Q: What does PBEsol+DMFT give for HfTa2VC3 [R3m]?
A: The largest lasting moment of a d shell in the paramagnet is 0.278 μB, the largest instantaneous moment of a d shell is 1.794 μB and the mass enhancement of the quasiparticles is 1.105.

Task: estimate the PBEsol+DMFT result for intermetallic Cr$_3$Fe [Cmcm, #63] (under biaxial strain of -2.4% in the (001) plane, other dimensions fixed).
Answer: largest lasting moment of a d shell in the paramagnet 1.051 μB, largest instantaneous moment of a d shell 1.996 μB and mass enhancement of the quasiparticles 2.034

Q: What does PBEsol+DMFT give for intermetallic FeCo$_2$Al [P4/mmm, #123] (constrained to the FeCo$_2$Sn lattice)?
A: The largest lasting moment of a d shell in the paramagnet is 2.585 μB and the largest instantaneous moment of a d shell is 2.783 μB.

Task: estimate the PBEsol+DMFT result for the chromium iron telluride CrFe$_3$Te$_4$ [P$\bar{4}$3m, #215].
Answer: largest lasting moment of a d shell in the paramagnet 2.147 μB and largest instantaneous moment of a d shell 2.576 μB

Q: What does PBEsol+DMFT give for intermetallic Fe$_3$Co$_3$Mn$_2$ [Fmmm, #69]?
A: The largest lasting moment of a d shell in the paramagnet is 1.430 μB, the largest instantaneous moment of a d shell is 2.466 μB and the mass enhancement of the quasiparticles is 2.390.

Task: estimate the PBEsol+DMFT result for the manganese cobalt lead silicide Mn$_4$Co$_2$PbSi [P$\bar{4}$m2, #115].
Answer: largest lasting moment of a d shell in the paramagnet 3.062 μB and largest instantaneous moment of a d shell 3.319 μB

Task: estimate the PBEsol+DMFT result for the scandium chromium nitride Sc$_3$CrN$_4$ [P2/c, #13] (remark: not the ground state).
Answer: largest lasting moment of a d shell in the paramagnet 2.840 μB and largest instantaneous moment of a d shell 3.079 μB

Q: What does PBEsol+DMFT give for Na$_2$SiMoN$_4$ [I$\bar{4}$, #82] (under biaxial strain of +3% in the (001) plane)?
A: The largest lasting moment of a d shell in the paramagnet is 0.052 μB and the largest instantaneous moment of a d shell is 1.653 μB.